DFT results

We ran PBEsol on r2SCAN geometries on dissolved Bi in NbN [No. 187] (chemical-potential range limited by precipitation of the pure elements or by vacancies forming spontaneously, without other compounds as competing phases) (remark: the same calculation in r2SCAN missed its lab check; this route is in doubt) and found that its equilibrium activation energy of diffusion by N vacancies, from its most stable site (Nb-rich) is 8.52 eV and its equilibrium activation energy of diffusion by N vacancies, from its most stable site (N-rich) is 16.51 eV.